Calculated properties

compound; symmetry; system; method; remark; result; experiment
KAg3Se2; No. 12; -; DFT (PBEsol); doubtful; D(E) averaged from about 0.4 eV below to about 0.4 eV above EF 0.055 states/eV per atom; -
MnP-type FeAs; Pnma; -; DFT (PBE); -; "D(E) averaged from about 0.4 eV below to about 0.4 eV above EF 0.560 states/eV per atom; maximum local spin moment 0.935 μ_B"; ordered moment 0.5 μB (MnP type, for Fe, double helix magnetic order)
TaW2ReSe8; No. 25; uniaxial strain ε = +0.8% along [001]; DFT (PBE); -; D(E) averaged from about 0.4 eV below to about 0.4 eV above EF 0.365 states/eV per atom; -
IrNi3Si4; No. 9; uniaxial [001] strain of +1.6%, laterally clamped; DFT (PBEsol); -; "D(E) averaged from about 0.4 eV below to about 0.4 eV above EF 0.274 states/eV per atom; energy difference ΔE with respect to the unstrained lattice 3.116 meV atom⁻¹; uniaxial stress (tension positive) 5.030 GPa"; -